Calculated properties

1. barium thorium nitride BaTh5N6 in C2/m, no. 12: DFT-r2SCAN net moment 0.00 μB/atom
2. platinum germanide Pt3Ge in Cmcm, no. 63: DFT-r2SCAN net moment 0.00 μB/atom
3. strontium lanthanum indium arsenide Sr2LaIn5As6 in P3m1, no. 156: r2SCAN+rVV10 net moment 0.00 μB/atom
4. barium cadmium sulfide BaCd3S4 in P3121, no. 152: r2SCAN+rVV10 net moment 0.00 μB/atom
5. RbBiS2 in R-3m: r2SCAN+rVV10 net moment 0.00 μB/atom
6. Li1 Mg3 P8 Si3 V1 in P-4, no. 81: DFT-r2SCAN net moment 0.00 μB/atom
7. Ca2Nb2O7 (calcium pyroniobate) in Fd-3m, no. 227: DFT-r2SCAN net moment 0.00 μB/atom
8. lithium molybdenum nitride LiMoN2 in R3m, no. 160: DFT-r2SCAN (remark: the magnetic order is undecided) net moment 0.08 μB/atom